Computed values

Compound & Symmetry & Case & experiment & Functional & Remark & Ionization energy [eV] \\
\hline
Al4In2Te3Se3 & - & sheet & - & DFT-PBEsol & doubtful & 5.3 \\
WSSe & P-3m1, no. 164 & two-dimensional structure, 3L & - & PBE+D3(BJ) & doubtful & 5.2 \\
MoSSe & - & sheet & - & DFT-r2SCAN & - & 5.8 \\
lead monoselenide & - & film, in (110) orientation,, about 9 Å thick, with magnesium in place of the outermost lead & - & DFT-PBEsol & - & 4.8 \\
Si2AsP & Cm, no. 8 & two-dimensional structure, 1 ML & - & HSE06@PBE & doubtful & 6.0 \\
(001)-oriented monoclinic hafnium dioxide surface & - & 10.3-Å-thick slab & - & DFT-PBEsol & - & 7.1 \\
PtPdSe2S2 & P-1, no. 2 & two-dimensional structure, 2L & - & rev-vdW-DF2 & - & 5.4 \\
TeSe5 & C2 & (100) surface, 5.3 Å film & - & DFT-PBEsol & - & 5.8 \\
(11-20)-oriented NiPtHf2Ge2 surface & R3m, no. 160 & 4.2-Å-thick slab & - & DFT-PBE & - & 4.1 \\
(110)-oriented KCsF2 surface & P4/mmm, no. 123 & 8.8-Å-thick slab & - & HSE06@PBE & - & 6.9 \\
BiSbSeTe2 & - & two-dimensional structure & - & DFT-PBEsol & doubtful & 5.5 \\
(100)-oriented zinc monoxide surface & P4_2/mnm, no. 136 & 11.1-Å-thick slab & ZnO (P63mc): ionisation energy 7.82 eV (photoemission threshold) & DFT-PBEsol & - & 5.7 \\
(11-20)-oriented AlInPAs surface & P3m1, no. 156 & 10.3-Å-thick slab & - & HSE06@PBE & - & 5.6 \\
(110)-oriented zinc blende gallium monoarsenide surface & F-43m, no. 216 & 6.1-Å-thick slab & ionisation energy 5.5 eV (zinc blende, single crystal, (110) face, cleaved in UHV) & DFT-PBE & - & 5.0 \\
GaAl3PSb3 & Cm & (010) surface, 10.6 Å film & - & DFT-r2SCAN & - & 5.1 \\
GeSi3 & P3m1 & (11-20) surface, 5.8 Å film, hydrogen-capped & - & DFT-PBEsol & - & 5.1 \\